Calculated properties

r²SCAN run on Sr3TaO5 in R-3 finished: enthalpy of formation = -3.06 eV/atom
r²SCAN run on Sr2Ge2Si in Cmcm finished: V/N = 25.8 Å³ per atom